DFT results

Within a learned potential, on a structure that the potential relaxed and DFT didn't, Bi₁₁GdO₃₀S₅Ti in P1, triclinic is found to have a volume of the MLFF-optimized structure without DFT optimization of 14.10 Å³ per atom, a formation energy from a machine-learning potential on its own relaxed structure without DFT relaxation of -1.548 eV atom⁻¹ and a MLIP energy above competing phases (MLIP-relaxed structure, no DFT relaxation) of 86 meV atom⁻¹. Within HSE06, Au2InGaO4 in P-3m1 is found to have an enthalpy of formation of -1.05 eV atom⁻¹. Within r2SCAN+rVV10, the (100) surface of Cd4Se3S in Pmn21 is found to have a surface energy per unit area of 0.46 J/m2. Within r2SCAN+U, CrMgO₆Sr₂ in Fm-3m, cubic (element: O) is found to have a formation energy of a surface O vacancy of 0.11 eV. Within HSEsol, Mg₁₆OTe₃₁Zn₁₆ in Cmm2, orthorhombic is found to have a theoretical density of 4.72 g/cm^3 and an energy relative to the most stable decomposition products of 59 meV atom⁻¹. Within HSE06, Cd₁₀Cu₄Ga₅LiS₂₀ in I-4, tetragonal is found to have a calculated band-gap energy of 1.94 eV. Within r2SCAN+rVV10, CsCu₄Ni₂₀Te₄W₄ in P4/mmm, tetragonal is found to have a shear modulus μ of 31 GPa and a Young's modulus of elasticity of 81 GPa. BaCuGa in I41md was studied in r2SCAN, where its enthalpy of formation equals -0.23 eV atom⁻¹. Within r2SCAN, Mg₉MnO₁₀ in Cmmm, orthorhombic is found to have a K0 of 165 GPa. Within r2SCAN, HfKN₄Ti₂ in R3m, rhombohedral is found to have a volume per atom of 11.9 Å³ per atom. Within r2SCANh, Ga₁₄GeN₁₆Zn in P-42m, tetragonal is found to have a magnetic moment per atom of 0.00 μB/atom. Ca₂CdO₃ in C2/c, monoclinic was studied in HSE06, where its calculated direct gap Eg^dir equals 3.67 eV and its bandgap calculated with spin–orbit coupling (SOC) equals 3.50 eV.